{"compound": "Fe3NbV2(PO4)6", "space_group": "R3", "method": "r2SCAN+U", "energy above hull (E_hull) [meV/atom]": 59, "calculated density [g/cm3]": 3.49}
{"compound": "Sc6IrAg5", "space_group": "Immm", "method": "r2SCAN meta-GGA", "R(450 nm) [%]": 33, "R(550 nm) [%]": 39, "R(633 nm) [%]": 48, "R(650 nm) [%]": 50}
{"compound": "trigonal Ba3BiFe2O8", "space_group": "#164", "method": "HSE06 hybrid DFT", "theoretical minimum direct band gap [eV]": 1.64, "theoretical band gap including spin-orbit coupling [eV]": 1.50}
{"compound": "C8H4O4Sn", "space_group": "C2", "method": "r2SCAN+rVV10", "compression modulus [GPa]": 17}
{"compound": "monoclinic LuCr4Am3O12", "space_group": "#6", "method": "r2SCAN+U", "max. atomic-sphere spin moment m_s [μ_B]": 5.39}
{"compound": "triclinic CsCuInP6O18", "space_group": "#2", "method": "r2SCAN+U", "energy above hull (E_hull) [meV/atom]": 0.0, "calculated density [g/cm3]": 3.29}
{"compound": "orthorhombic ScPd5Pt6", "space_group": "#71", "method": "r2SCAN meta-GGA", "R(450 nm) [%]": 64, "R(550 nm) [%]": 65, "R(633 nm) [%]": 72, "R(650 nm) [%]": 73}
{"compound": "monoclinic Au2Ga", "space_group": "#11", "method": "r2SCAN meta-GGA", "minimum gold–gallium bond distance d_min [Å]": 2.58}